crystal & system & method & remark & minimum Mo–Mo distance within the cluster [Å] & minimum distance to surface O atoms [Å] & overall charge state of the cluster from Bader charge analysis [e] & Σm_Hirshfeld over the cluster atoms (spin only) [μ_B] & adhesion energy of the cluster to the support, without cluster relaxation energy (positive = attractive) [eV] \\
\hline
3-atom Mo cluster on the bare m-WO$_3$(001) surface & energetically best mounded or standing shape & r2SCAN+rVV10 & may include a change of the surface itself; an atom lies within the surface & 2.27 & 2.03 & 3.43 & 0.3 & 8.73 \\